a free-standing (101) film of 8 cation layers cut from polar orthorhombic (Pca21) Hf0.5Zr0.5O2, polar axis c, Hf and Zr in alternate planes, with 1 × (3 O replaced by 2 N) on each face per 37 Å² cell, faces named by its polarization as cut | HSE06 on r²SCAN+rVV10 geometries (remark: not checked against measurements; the film left that phase as it relaxed, and what it became depends on the search; the bare film is only metastable) | substitution energy relative to the bare film per 3 O replaced with 2 N, with NH₃ as reactant and H₂O as product (negative if favourable): 3.553 eV
a free-standing (011) film of 8 cation layers cut from polar orthorhombic (Pca21) ZrO2, polar axis c, with 1 × (F⁻ added on the positive face and O replaced by F on the negative face) per 38 Å² cell | LDA on r²SCAN+rVV10 geometries (remark: not checked against measurements; the bare film is only metastable) | reaction energy per pair of surface charges added to the bare film, consuming HF and releasing H₂O (negative = favorable): -3.640 eV